DFT results

Ta3RuO8 (R-3, no. 148); r2SCAN (remark: doubtful: the average over energy may be far from the value at the Fermi level itself, and can even change the other way); DOS within ~0.4 eV of E_F 0.319 states/eV per atom
TiBe12 (I4/mmm, no. 139); PBE; DOS within ~0.4 eV of E_F 0.211 states/eV per atom
HgCo5O6 (P3m1), at 8 GPa; vdW-DF-C09; DOS within ~0.4 eV of E_F 1.075 states/eV per atom; electron spin polarization in an energy window around E_F -23.98 %; largest local spin magnetic moment μ_spin 2.091 μ_B
MoNbCN (Pmm2, no. 25); PBEsol; DOS within ~0.4 eV of E_F 0.368 states/eV per atom